Calculated properties

Compound & Space group & System & Functional & Remark & me* [mₑ] \\
\hline
Sn2S3Se & P3m1, trigonal & - & PBE+D3(BJ) & doubtful: the gap is so narrow that the bands may be inverted & 0.34 \\
Ti2Pt2AlP & R3m, rhombohedral & - & GGA-PBE & - & 0.56 \\
Cd3BeS2Se2 & P3m1 & - & SCAN & - & 0.16 \\
Sr3Mn2O8 & R-3m, rhombohedral & - & r²SCAN & - & 1.71 \\
La4Y2O9 & C2/m, monoclinic & -1.5% biaxial strain in the (001) plane & GGA-PBEsol & - & 1.18 \\
Y3Sc2GaN6 & P2/m & - & r²SCAN & - & 0.30 \\
AlYO3 & P3m1, trigonal & - & MS2 & - & 0.38 \\
silver orthothioarsenite & R3c, rhombohedral & +3% uniaxial strain along [0001] & LDA & - & 0.45 \\
Pb3ZrTi2O9 & Cmm2, orthorhombic & - & PBE+U & doubtful & 0.95 \\
Cs2HgCl4 & P21 & +0.8% biaxial strain in the (010) plane & GLLB-SC & - & 0.95 \\
GeSiO4 & C222_1, orthorhombic & - & GGA-PBE & - & 0.54 \\
GeSi7C8 & P3m1, trigonal & - & r²SCAN & doubtful: the result may have an error that comes from the set-up or the analysis & 0.36 \\